r2SCAN+U gives MnTcO4F in C2/m an enthalpy of formation of -1.96 eV per atom.